We ran MACE-MPA-0 (machine-learned potential) on InZrSc [I4mm] (remark: doubtful: it relaxed to a cell whose proportions differ from the given one's by over 8%) and found that its incompressibility is 78 GPa.
We ran PET-OMat-S (machine-learned potential) on SrCaO2 [R-3m] and found that its incompressibility is 92 GPa.
We ran DFT (PBEsol) on Al3Ni [Pmmm] and found that its incompressibility is 117 GPa.
We ran DFT (PBEsol) on AgYSe2 [P2/m] and found that its incompressibility is 52 GPa.
We ran SevenNet-l3i5 (machine-learned potential) on BiAlZn2O6 [R3] and found that its incompressibility is 166 GPa.
We ran DFT (PBEsol) on CaBaOS [P6_3mc] and found that its incompressibility is 53 GPa.
We ran DFT (PBEsol) on La3ZrO [Pm-3m] and found that its incompressibility is 69 GPa.
When In5P2As2Sb [R3m] is calculated with DFT (PBEsol), the incompressibility is 56 GPa.
We ran rVV10 on Al2Mg2S2Se3 [P-3m1] and found that its incompressibility is 42 GPa.
We ran EAM (force field) on Mg4AuAl [I422] (remark: doubtful: it relaxed to a cell whose proportions differ from the given one's by over 8%) and found that its incompressibility is 60 GPa.
When Ga3Co2Ni [P4/mmm] is calculated with r2SCAN meta-GGA, the incompressibility is 192 GPa.
We ran HISS+SOC on ordered Hg0.25Zn0.75Se0.25Te0.75 [Pmm2] and found that its incompressibility is 53 GPa.
When BaN2 [I4/mmm] is calculated with r2SCAN meta-GGA, the incompressibility is 64 GPa.
When InScN2 [I-42d] is calculated with DFT (PBEsol), the incompressibility is 142 GPa.
When Sc2Mg2N2SO [I4/mmm] is calculated with HSE06 hybrid DFT, the incompressibility is 156 GPa.
We ran DFT (PBEsol) on Ta3Cr2 [I4/mmm] and found that its incompressibility is 228 GPa.